As₂InTl₃ (#72) by DFT-HSE06 → theoretical band gap Eg 0.00 eV
Y3Pt4In4 (Immm) by DFT-PBE → mean atomic volume 22.1 A^3/atom
N₂Nb (#140) by DFT-r2SCAN → ρ_calc 7.37 g/cm3, energy relative to competing phases 415 meV atom⁻¹, cohesive energy of the solid 5.88 eV/atom, density of states at the Fermi level 0.24 per eV per atom
monoclinic CuF₂ (#14) by DFT-r2SCAN → ρ_calc 4.90 g/cm3, cohesive energy of the solid 3.72 eV/atom; vs lab value: density 4.85 g/cm³, cohesive energy 3.55 eV per atom (heats of formation)
F₆LiMn₂ (#5) by DFT-r2SCAN → total magnetic moment per atom 0.00 μ_B/atom
Ga₃Ir₃MoTi₂ (#193) by DFT-PBE → mean atomic volume 14.9 A^3/atom
CCo₂Ge₃Ta₃ (#193) by DFT-r2SCAN → mean atomic volume 13.4 A^3/atom
BiCa₄Co₅Y₈ (#71) by DFT-r2SCAN → total magnetic moment per atom 0.00 μ_B/atom